First-principles data

Al5Cu6Ta in Cmmm by SCAN+rVV10 -> density of states within about 0.4 eV of the Fermi level 0.368 states/eV per atom